Calculated properties

Task: estimate the DFT-HSE06 result for the H-Si pair (H_{i}–Si_{B}) in hexagonal BN (at the measured lattice, charge +1, spin 1/2, about Cs symmetry, nucleus: N with 2 B at 1.43 to 1.44 Å and 1 Si at 1.69 Å, 1.69 Å from the atom with the most spin, mean of 2 alike) (remark: this charge is never the stable one).
Answer: ¹⁴N isotropic hyperfine coupling constant 14.5 MHz, axial part b of the ¹⁴N hyperfine interaction (A∥ = a_iso + 2b) 3.10 MHz, ¹⁴N NQCC -1.36 MHz, η 0.33, atomic spin population (Voronoi partitioning) 0.054 electrons and net s-electron spin within the atom's projector augmented-wave sphere 0.005 electrons

Q: What does DFT-HSE06 give for Mg on Al's site next to Y on Al's site in wurtzite AlN (P63mc) (charge 0, spin 1/2, about Cs symmetry, nucleus: N with 3 Al at 1.84 to 1.86 Å and 1 Mg at 1.98 Å, 3.09 Å from the atom with the most spin, mean of 2 alike)?
A: The ¹⁴N isotropic hyperfine coupling constant is 1.24 MHz, the axial part b of the ¹⁴N hyperfine interaction (A∥ = a_iso + 2b) is 1.69 MHz, the ¹⁴N NQCC is -0.54 MHz, the η is 0.30, the atomic spin population (Voronoi partitioning) is 0.029 electrons and the net s-electron spin within the atom's projector augmented-wave sphere is 0.001 electrons.

Task: estimate the PBEsol on HSE06 geometries result for interstitial Au in wurtzite GaN (P63mc) (charge 0, spin 1/2, about C1 symmetry, nucleus: N with 4 Ga at 1.93 to 1.98 Å, 3.08 Å from the atom with the most spin).
Answer: ¹⁴N isotropic hyperfine coupling constant 25.5 MHz, axial part b of the ¹⁴N hyperfine interaction (A∥ = a_iso + 2b) 2.15 MHz and atomic spin population (Voronoi partitioning) 0.053 electrons

Q: What does PBEsol on HSE06 geometries give for the N-Ta pair (N_{i}–Ta_{Hf}) in baddeleyite-type HfO2 (charge -3, spin 1/2, about C1 symmetry, nucleus: N with 1 Ta at 2.10 Å, 3 Hf at 2.12 to 2.23 Å and 1 O at 2.38 Å, part of the defect, 2.1 Å from the atom with the most spin)?
A: The ¹⁴N isotropic hyperfine coupling constant is -2.17 MHz, the axial part b of the ¹⁴N hyperfine interaction (A∥ = a_iso + 2b) is 1.42 MHz and the atomic spin population (Voronoi partitioning) is 0.039 electrons.

Task: estimate the DFT-HSE06 result for B on Si's site next to B on Si's site in Si2N2O (Cmc21) (charge -1, spin 1/2, about C1 symmetry, nucleus: N with 2 B at 1.68 to 1.69 Å and 1 Si at 1.79 Å, with the most spin).
Answer: ¹⁴N isotropic hyperfine coupling constant 35.0 MHz, axial part b of the ¹⁴N hyperfine interaction (A∥ = a_iso + 2b) 40.7 MHz, ¹⁴N NQCC 4.01 MHz, η 0.08, atomic spin population (Voronoi partitioning) 0.857 electrons and net s-electron spin within the atom's projector augmented-wave sphere 0.023 electrons

Q: What does PBEsol on HSE06 geometries give for a Pd dopant on a Si site (Pd_{Si}) in beta-Si3N4 (charge -3, spin 1/2, about C1 symmetry, nucleus: N with 3 Si at 1.72 to 1.80 Å, 3.03 Å from the atom with the most spin)?
A: The ¹⁴N isotropic hyperfine coupling constant is 5.44 MHz, the axial part b of the ¹⁴N hyperfine interaction (A∥ = a_iso + 2b) is 0.49 MHz, the ¹⁴N NQCC is -2.06 MHz and the atomic spin population (Voronoi partitioning) is 0.011 electrons.